1. hydrogen adatom on oxygen-precovered rhodium (211) (7.5 × 10¹⁴ O atoms/cm²), A = 1.07 nm²: rev-vdW-DF2 shortest interfacial H–Rh bond, adsorbate H to surface Rh 1.73 Å